Calculated properties

## tetragonal AsCaK in No. 129, (100) facet, film thickness 7.6 Å
LDA results
E_vac − E_CBM: 3.1 eV

## tetragonal ordered Cd₀.₅Hg₀.₅S in No. 115, (100) facet, film thickness 18.6 Å
r²SCAN results
E_vac − E_CBM: 5.0 eV

## orthorhombic In₂MnO₈Te in No. 65, (010) facet, film thickness 10.4 Å
HISS results
E_vac − E_CBM: 6.7 eV

## monoclinic Ge₃I₂S₂ in No. 12, sheet, 2 ML
r²SCAN results
E_vac − E_CBM: 4.0 eV

## orthorhombic AlAs₂Ga₂P in No. 44, (010) facet, film thickness 5.9 Å
r²SCAN results
E_vac − E_CBM: 5.0 eV

## tetragonal ordered SnS₀.₂Se₀.₈ in No. 139, (100) facet, film thickness 8.4 Å
LDA results
E_vac − E_CBM: 4.1 eV

## hexagonal FrScSe₂ in No. 194, (11-20) facet, film thickness 10.0 Å
r²SCAN results
E_vac − E_CBM: 2.2 eV

## Tl3OAt in P63/mmc, (10-10) surface, 12.4 Å film
r²SCAN+D4 results
E_vac − E_CBM: 3.3 eV

## monoclinic CuLaSrTe₃ in No. 11, (010) facet, film thickness 8.7 Å
r²SCAN+D3(BJ)-ATM results
E_vac − E_CBM: 3.2 eV

## orthorhombic S₄SnZr in No. 31, sheet, 1L
LDA results
E_vac − E_CBM: 6.5 eV

## Rb2RuCl5Br in I4mm, (100) surface, 7.0 Å film
HSE06 results
E_vac − E_CBM: 5.3 eV

## tetragonal InIrO₄ in No. 109, (110) facet, film thickness 4.6 Å
optB88-vdW results
E_vac − E_CBM: 6.3 eV

## PbSnTe2 in R-3m, (11-20) surface, 4.5 Å film
HSE06 results
E_vac − E_CBM: 3.5 eV

## CsK2At3 in P-3m1, (10-10) surface, 9.0 Å film
r²SCAN+rVV10 results
E_vac − E_CBM: 1.9 eV

## monoclinic IMgSbSe₂ in No. 12, (010) facet, film thickness 4.0 Å
LDA results
E_vac − E_CBM: 4.0 eV

## monoclinic FLaO₃Se in No. 11, (001) facet, film thickness 6.7 Å
TASK results
E_vac − E_CBM: 0.4 eV